Formula; System; Theory; Remark; Result
reaction Rh(MeCp)(chd)* → Rh(cyclo[C(CH2)CHCHCHCH])(chd)* + H* on Rh(111) precovered with 1.3 (MeCp) per nm²; 1.57 nm² cell, chd: 1,3-cyclohexadiene; optB88-vdW//rev-vdW-DF2; "the same calculation in rev-vdW-DF2 missed its lab check on clean surfaces' barriers; any barrier to entering the layer is left out"; energy of the transition state relative to the gas-phase reactant -0.58 eV
reaction AlCl3* → AlCl2* + Cl* on Al/Ir-terminated IrAl(110) precovered with 7.8 Cl per nm²; 1.02 nm² cell; r2SCAN+rVV10//rev-vdW-DF2; "the same calculation in rev-vdW-DF2 missed its lab check on clean surfaces' barriers; the layer rearranges into a higher form than its reference, and a lower one may exist; only an estimate, as no saddle converged"; energy of the transition state relative to the gas-phase reactant 0.95 eV
reaction Ru(CH3)Cp(CO)2* → Ru(CH2)Cp(CO)2* + H* on Ru(0001) precovered with 7.5 CO per nm²; 1.59 nm² cell; RPBE//rev-vdW-DF2; -; "energy of the transition state relative to the gas-phase reactant 1.88 eV; energy of the transition state less that on the clean surface, both relative to the gas 1.90 eV"
reaction Ir(C2H4)2(Cp)* → Ir(C2H4)(Cp)* + C2H4* on Ir(211) precovered with 7.7 NH per nm²; 1.82 nm² cell; r2SCAN+rVV10//rev-vdW-DF2; "the same calculation in rev-vdW-DF2 missed its lab check on clean surfaces' barriers; the barrier may be too high, as the path starts above the reactants' lowest state; DFT didn't follow the whole path"; energy of the transition state relative to the gas-phase reactant -1.04 eV
reaction Ni(Me-amd)2* → Ni(Me-amd)* + Me-amd* on Ni/Si-terminated NiSi(111) precovered with 7.8 Ni per nm²; 1.54 nm² cell, Me-amd: N,N'-dimethylacetamidinate; optB88-vdW//rev-vdW-DF2; "the same calculation in rev-vdW-DF2 missed its lab check on clean surfaces' barriers; the saddle has no imaginary mode on a rigid slab"; "energy of the transition state relative to the gas-phase reactant -4.37 eV; energy of the transition state less that on the clean surface, both relative to the gas 0.38 eV"
hydrogen loss from adsorbed Si3H8 (Si3H8* → SiH3SiH2SiH2* + H*) on the Si-terminated C54-TiSi2(111) slab carrying 10.3 preadsorbed CH3/nm²; 1.36 nm² cell; rev-vdW-DF2; "this method missed its lab check on clean surfaces' barriers; the layer has a lower arrangement that the search missed; the surface itself rearranges; the layer rearranges into a lower form than its reference; may include a further rebuilding of the surface; the barrier may be too low, as DFT didn't follow the whole path"; energy of the transition state relative to the gas-phase reactant 1.27 eV
(CH3)3CNH2* → (CH3)3CNH* + H* on Mo(110) precovered with 5.3 Br/nm²; 1.12 nm² cell; rev-vdW-DF2; "this method missed its lab check on clean surfaces' barriers; the layer rearranges into a higher form than its reference, and a lower one may exist; any barrier to entering the layer is left out"; energy of the transition state relative to the gas-phase reactant 0.11 eV
reaction Cu(P(CH3)3)(Cp)* → Cu(cyclo[CCHCHCHCH])(P(CH3)3)* + H* on Al-terminated θ-CuAl2(001) precovered with 6.6 CH3 per nm²; 1.83 nm² cell; RPBE//rev-vdW-DF2; the layer rearranges into a higher form than its reference, and a lower one may exist; energy of the transition state relative to the gas-phase reactant 2.98 eV
decomposition of surface-bound Rh(CH2CHCH2)(CO)2 to surface-bound Rh(CH2CCH2)(CO)2 and H on Si-terminated MnP-type RhSi(011) (b < a < c) bearing an I precoverage of 7.6 per nm²; 1.58 nm² cell; optB88-vdW//rev-vdW-DF2; the same calculation in rev-vdW-DF2 missed its lab check on clean surfaces' barriers; energy of the transition state relative to the gas-phase reactant 2.33 eV
SiH4* → SiH3* + H* on a RuSi(110) slab (CsCl type, Ru/Si-terminated) with a preadsorbed O coverage of 13.4 nm⁻²; 0.97 nm² cell; optB88-vdW//rev-vdW-DF2; "the same calculation in rev-vdW-DF2 missed its lab check on clean surfaces' barriers; the layer has a lower arrangement that the search missed; the surface itself rearranges; counts from the reactant's rearranged layer; the top may be too high, as its layer is in a higher form than the reactant's; may include a further rebuilding of the surface; DFT didn't follow the whole path; an earlier saddle may be higher"; energy of the transition state relative to the gas-phase reactant 0.36 eV
reaction SiHCl3* → SiHCl2* + Cl* on Si-terminated tetragonal WSi2(112) precovered with 9.6 CO per nm²; 1.24 nm² cell; optB88-vdW//rev-vdW-DF2; "the same calculation in rev-vdW-DF2 missed its lab check on clean surfaces' barriers; the layer has a lower arrangement that the search missed; the surface itself rearranges; counts from the reactant's rearranged layer; the top may be too high, as its layer is in a higher form than the reactant's; the search may have missed a lower arrangement of the layer; may include a further rebuilding of the surface; the layer is metastable"; energy of the transition state relative to the gas-phase reactant 0.48 eV
the reaction Ni(Me-amd)2* → Ni(CH3NC(CH3)NCH2)(Me-amd)* + H* on Al/Ni-terminated NiAl(110) precovered with 12.2 Al per nm²; 1.64 nm² cell, Me-amd: N,N'-dimethylacetamidinate; r2SCAN+rVV10//rev-vdW-DF2; "the same calculation in rev-vdW-DF2 missed its lab check on clean surfaces' barriers; the surface itself rearranges"; energy of the transition state relative to the gas-phase reactant -3.13 eV